- TaHS$_{2}$ in P6$_{3}$/mmc, temperature: 300, bands: hse06, carriers: holes, doping: 19: perturbation theory (r2SCAN) high-frequency dielectric constant ε$_{∞}$ used in the AMSET calculation 8.4
- BeICl in Immm, temperature: 300, bands: hse06, carriers: holes, doping: 19: perturbation theory (r2SCAN) high-frequency dielectric constant ε$_{∞}$ used in the AMSET calculation 3.0